Simulation summary

compound  case  functional  combined contribution of all aluminum atoms to the net spin magnetisation [electrons]  combined contribution of all gallium atoms to the net spin magnetisation [electrons]  combined contribution of all nitrogen atoms to the net spin magnetisation [electrons]
wurtzite AlN  defect pair of a missing N atom and Ga substituting for Al (v<sub>N</sub>–Ga<sub>Al</sub>), charge -2, spin 1/2, about Cs symmetry  DD-PBE0 on HSE06 geometries  0.66  0.05  0.28